DFT results

[SG4] monoclinic Zn₈Ru₃Y₃ (space group C2/m): N(E) within ~0.4 eV of E_F = 0.614 states/eV per atom
[optB88-vdW] Sr3Au2 (space group R-3), Ga substituting for Au, 1 in 12: N(E) within ~0.4 eV of E_F = 0.725 states/eV per atom
[HSE06] orthorhombic SnGe₁₃ (space group Imm2), neutral Geᵢ center, 28-atom cell: N(E) within ~0.4 eV of E_F = 0.237 states/eV per atom
[PBEsol] tetragonal CuY₂Ca (space group P4/mmm): N(E) within ~0.4 eV of E_F = 1.256 states/eV per atom